First-principles data

Ga₂O₃ (space group C2/m), β-Ga2O3 structure, b < c < a, β = 104°, (100)[010] shear, other stress components relaxed
functional: r2SCAN
length of the most stretched Ga–O bond at 14% shear strain: 2.154 Å